Calculated properties

r2SCAN meta-GGA run on SrCa3Zn (#11) finished: absolute value of eQV_zz/h at the zinc nucleus = 6.93 MHz, highest Zn NQR frequency = 1.85 MHz
r2SCAN meta-GGA run on SrIrAl2 (#166) finished: absolute value of eQV_zz/h at the iridium nucleus = 234 MHz, highest Ir NQR frequency = 117 MHz
r2SCAN meta-GGA run on Na2Li3IrO6 (C2/m) finished: absolute value of eQV_zz/h at the iridium nucleus = 183 MHz, highest Ir NQR frequency = 91.7 MHz
r2SCAN meta-GGA run on La5Ru2Ir (#140) finished: absolute value of eQV_zz/h at the iridium nucleus = 226 MHz, highest Ir NQR frequency = 113 MHz
r2SCAN meta-GGA run on CuAuIn2 (#38) finished: absolute value of eQV_zz/h at the gold nucleus = 242 MHz, highest Au NQR frequency = 121 MHz
r2SCAN meta-GGA run on BaMg9Au2 (I41/amd) finished: absolute value of eQV_zz/h at the gold nucleus = 115 MHz, highest Au NQR frequency = 64.0 MHz
r²SCAN+U+rVV10 run on CuAuF5 (#15) finished: absolute value of eQV_zz/h at the gold nucleus = 351 MHz, highest Au NQR frequency = 178 MHz
r²SCAN+rVV10 run on CsHgPo (#71) finished: absolute value of eQV_zz/h at the mercury nucleus = 495 MHz, highest Hg NQR frequency = 249 MHz
r2SCAN meta-GGA run on MgIrPdGa (#47) finished: absolute value of eQV_zz/h at the iridium nucleus = 93.4 MHz, highest Ir NQR frequency = 46.7 MHz
r2SCAN meta-GGA run on LaNbSi (#129) finished: absolute value of eQV_zz/h at the niobium nucleus = 7.22 MHz, highest Nb NQR frequency = 1.20 MHz, EFG tensor eigenvalue V_zz for Si = -0.21 ×10²¹ V/m², EFG asymmetry parameter η at the Si site = 0.01
r²SCAN+rVV10 run on La2Ir2Te (#194) finished: absolute value of eQV_zz/h at the iridium nucleus = 303 MHz, highest Ir NQR frequency = 151 MHz
r²SCAN+rVV10 run on CuNb2Se4S2 (#12) finished: absolute value of eQV_zz/h at the niobium nucleus = 41.1 MHz, highest Nb NQR frequency = 6.69 MHz, EFG tensor eigenvalue V_zz for S = 5.76 ×10²¹ V/m², EFG asymmetry parameter η at the S site = 0.18, absolute value of eQV_zz/h at the sulfur nucleus = 9.66 MHz, highest S NQR frequency = 4.86 MHz